RPBE//r2SCAN+rVV10 gives the etch step (*O)SiF3 + ClF3(g) → *OClF2 + SiF4(g) (ClF3 breaking the last Si-O back bond; once the site has reacted with 2 HF) on (101) surface of α-cristobalite SiO2 with a single-silanol density of 4.9 nm⁻² (in-plane cell area of 1.63 nm²) (remark: r2SCAN+rVV10 missed its lab check on barriers; a higher saddle may lie on the way; a lower path may exist; the saddle covers only a later part of the step; the saddle covers only part of the step) a reverse activation energy relative to the adsorbed products of 1.57 eV.
r2SCAN with a full core hole predicts that an O atom (neighbours Ga at 1.86 Å (which has 4 O), Zn at 2.02 Å (4 O), Zn at 2.11 Å (4 O), Zn at 2.14 Å (4 O)) in amorphous gallium zinc oxide with an atomic Ga:Zn ratio of 1:5 (no defects, quench #6, broadening = 1 eV, energy calibrated to expt. ZnO peak) (remark: such values missed their lab check; a learned potential made the glass) has an oxygen K-edge photoabsorption onset (defined by σ reaching 0.25 Mb) of 532.47 eV, an O K-edge XAS intensity-weighted average energy (IWAE, 528–548 eV) of 538.34 eV, an oxygen K-edge absorption peak energy (1st of 2 peaks) of 534.7 eV and an absorption peak position E_peak at the O K edge (peak 2 of 2) of 545.3 eV.
HSE06 on r2SCAN geometries gives Au on Si's site at the perfect 60° dislocation in Si in Fd-3m (Burgers vector 1/2⟨110⟩, line along ⟨110⟩, glide plane (111), core structure: glide set, with a 5/7 ring and its core atoms paired along the line, one defect per 15.4 Å of line) (remark: the same calculation in r2SCAN missed its lab check) a segregation energy to the dislocation for charge state 0, sign chosen so that positive means attraction of 1.74 eV, a segregation energy to the dislocation for charge state +1, sign chosen so that positive means attraction of 2.03 eV and a segregation energy to the dislocation for charge state -1, sign chosen so that positive means attraction of 1.51 eV.
DFT (r2SCAN) predicts that a Ga atom (bonded to 4 O at 1.85 to 1.90 Å) in amorphous indium gallium zinc oxide with an atomic ratio of In:Ga:Zn = 3:2:1 (quenched structure 3, no defects) (remark: such values missed their lab check; a learned potential made the glass) has a C_Q (e²qQ/h) of ⁷¹Ga of 10.4 MHz and an EFG tensor asymmetry of 0.57.
r2SCAN on r2SCAN+rVV10 geometries predicts that an O atom (in CO; bonded to C; one of 2 alike) of reacted Cr(CO)6 (split into C4CrO4 (on Ir), CO2 (with O from the slab, with no bond to the surface) and CO (on Ir)) on (2×2) phase of fcc-site O on Ir(111) at 1/4 ML coverage (at a coverage of 0.98/nm²) (remark: other products may be lower) has an initial-state Bader charge of O (no core hole) of -1.11 e, a Bader atomic charge q(O) in the core-hole final state, hole charge counted of -0.70 e and an adsorbate's uptake of Bader electrons in response to core ionisation (overstates the charge transfer) of 0.93.
ωB97M-V/SMD//B3LYP-D4 with no outer waters predicts that WO2(C9H6NO)(OH)2⁻ (aq) (distorted octahedral, singlet, ligand bound by 1 phenolic O and 1 ring N; ligand, in any protonation state: 8-hydroxyquinolinate) has a Wiberg bond order from tungsten to the ligand's phenolic O of 0.42, a ligand ring N–W Wiberg bond order of 0.23, a WBI_min(W–O_oxo) of 1.55, a maximum tungsten–oxo bond order (Wiberg) of 1.59 and a W–OH Wiberg bond index of 0.69.
RPBE//rev-vdW-DF2 gives the reaction Hf(MeCp)(NH3)* → Hf(MeCp)(NH2)* + H* on Hf/N-terminated HfN(100) (remark: this method puts whole depositions too far uphill) a reaction energy with each species adsorbed separately of -1.93 eV.
RPBE//r2SCAN+rVV10 predicts that the etch step (*N)SiF3 + HF(g) → *NH + SiF4(g) (HF breaking the last Si-N back bond; once the site has reacted with 2 HF) on amorphous Si3N4 slab bearing 4.3 NH2 and 4.3 NH per square nanometer of surface (initial coordination shell of the reacting Si: 3 F at 1.57, 1.58 and 1.59 Å plus 1 N at 1.68 Å, scissile bond 1.68 Å, supercell area 1.16 nm²) (remark: not checked against measurements; one patch of a glass that a learned potential made; one site of one small amorphous model; the reference surface relaxed to a lower form; the surface is metastable, as it has a lower form) has an E_ads = E(surface + reactant) − E(surface) − E(reactant) of -0.46 eV.
r2SCAN+rVV10 on rev-vdW-DF2 geometries gives an ordered monolayer of the thiol C6HF5S (R-SH → RS* + H*, R = pentafluorophenyl, H* on a surface anion) on bare monoclinic HfO2(001) (3.79 molecules per nm², 2 per cell) (remark: this kind of calculation missed its lab check; such changes were mostly too negative; the surface may rebuild to a lower form) a WF shift vs. uncoated substrate (flat-band vacuum-level step) of 0.53 eV.
r2SCAN on HSE06 geometries gives the (P_C–Cl_C) defect complex in 4H-carborundum in P63mc, hexagonal (4H polytype, charge -1, spin 1/2, on the hexagonal site of C and the quasi-cubic site of C, about C1 symmetry, nucleus: Si with 3 C at 1.83 to 1.84 Å and 1 Cl at 2.38 Å, with the most spin) (remark: probably depends on the cell's size; the isotropic part lacks core polarization) a ²⁹Si a_iso of -79.7 MHz and a ²⁹Si dipolar hyperfine coupling T (A∥ = a_iso + 2T) of -36.4 MHz.
DFT (r2SCAN) predicts that Mo on In's site next to Zn on In's site in bixbyite In2O3 in Ia-3 (charge +2, on the In site with 6 O at 2.13 to 2.23 Å, atom: Zn with 4 O at 1.96 to 2.14 Å, part of the defect) has a ground-state partial charge on zinc from Bader analysis of 1.33 e.
LC-ωPBE-D3(BJ)/SMD//B3LYP-D4 gives the aqueous cleavage of the W-O bond of WO2(OH)-OWO2OH (a cluster model of WO3) by HF2⁻ (4 further explicit waters, etchant at 1 mol/L, a path on which the metal first binds the new group) (remark: this method missed its lab check; includes the metal's uptake of water; the metal may hold too few waters; forms with a further bridge, which can be much lower, were left out) a Gibbs free energy of the reactant complex relative to the separated reactants at 25 °C of -64.6 kJ/mol, a Gibbs free energy of the first transition state (W-F bond formation and H transfer) relative to the separated reactants at 25 °C of -46.1 kJ/mol, a relative Gibbs energy of intermediate 1 (bond intact, new group other than H2O on the metal center, 25 °C, separated reactants = 0) of -86.7 kJ/mol, a G(TS2) − ΣG(isolated reactants) for the W–F bond-forming step at 25 °C of -60.4 kJ/mol, a relative free energy of the bond-intact second intermediate bearing a new non-aqua ligand on the metal (25 °C, sum of isolated reactants set to zero) of -108.7 kJ/mol and a free energy of the third activated complex (H transfer) relative to the sum of the individual reactant free energies at 25 °C of -56.8 kJ/mol.